r2SCAN-D4//rev-vdW-DF2 gives solid Zr(C12H24N3)2Cl2 (C12H24N3 has SMILES CC(C)N=C([N-]C(C)C)N1CCCCC1) (molecular crystal, space group P-1, 2 formula units per primitive cell, hypothetical packing copied from the Ti analogue) (remark: the same calculation in rev-vdW-DF2 missed its lab check on differences between like compounds) an electronic sublimation energy (no vibrational corrections) of 158.5 kJ mol⁻¹, a heat of sublimation at 298 K (approximated as static energy − 2RT) of 153.6 kJ mol⁻¹ and a ΔE_disp (D4 part of the static sublimation energy) of 101.5 kJ mol⁻¹.
r2SCAN+rVV10 predicts that CoCp(CO)2 on the adsorbate-free Ta(110) surface (coverage 0.81 per nm², intact) has a shortest adsorbate–surface O–Ta distance of 2.19 Å, a shortest adsorbate–surface C–Ta distance of 2.12 Å, a largest change in Co–C bond distance upon adsorption of 0.270 Å, a largest change in C–O bond distance upon adsorption of 0.256 Å and a largest change in d(C–C) from the free to the adsorbed molecule of -0.020 Å.
r2SCAN+rVV10 predicts that an F atom (bonded to Si of the surface; F-surface Si 1.64 Å) of reacted F2 (split into 2 × F (on Si)) on Cl-capped Si(111) with Cl bonded 1:1 to the top-layer Si atoms (coverage 0.87 per nm²) (remark: other products may be lower) has a height h above the top non-H atom of the adsorbate-free slab of -3.8 Å.
rev-vdW-DF2//r2SCAN+rVV10 predicts that a rearranged form of bare C54-TiSi2(001), after adsorbing 15.3 Br per nm² (1.57 nm² cell) (remark: a lower structure may exist; a rebuilt layer, which a real surface needn't reach; r2SCAN+rVV10's magnetism here may be an artefact) has a work function (WF) of 4.84 eV and a work function change relative to the unmodified surface of 0.26 eV.